{"formula": "A-La2O3", "case": "Cr_La center, charge-state-specific ground-state geometry", "xc": "HSE06", "remark": "the supercell may bias an open shell's anisotropy; a charge isn't stable at this strain; not checked against measurements", "change in formation energy at +2% biaxial strain in the (001) plane (charge 0) [meV]": 249}
{"formula": "amorphous SiO2 on amorphous InGaZnO4 (model 2)", "case": "model's 12 Ga atoms bonded to five O in the amorphous InGaZnO4 in a stack", "xc": "PBEsol on HSE06 geometries", "remark": "atoms' shifts narrowly missed their lab check; one small model of the interface", "mean initial-state Ga 2p binding-energy shift (relative to the mean line inside the amorphous InGaZnO4) [eV]": 0.03, "lowest initial-state Ga 2p binding-energy shift (relative to the mean line inside the amorphous InGaZnO4) [eV]": -0.20, "highest initial-state Ga 2p binding-energy shift (relative to the mean line inside the amorphous InGaZnO4) [eV]": 0.35}
{"formula": "Be–La pair (neutral atoms, isolated)", "case": "pair energy minus the sum of the isolated-atom energies, lowest state found", "xc": "scalar-relativistic ωB97M-V", "remark": "not checked against measurements", "interaction energy (0.9 Å apart) [eV]": 78.18, "interaction energy (1 Å apart) [eV]": 52.87, "interaction energy (1.1 Å apart) [eV]": 35.50, "interaction energy (1.2 Å apart) [eV]": 23.57, "interaction energy (1.3 Å apart) [eV]": 15.56, "interaction energy (1.4 Å apart) [eV]": 10.33}
{"formula": "loss of one H atom from adsorbed CH3C(O)NCH to the Co(0001) surface, leaving CH3C(O)NC* and H*", "xc": "optB88-vdW//rev-vdW-DF2", "remark": "the same calculation in rev-vdW-DF2 missed its lab check", "activation barrier from the adsorbed reactant [eV]": 0.43}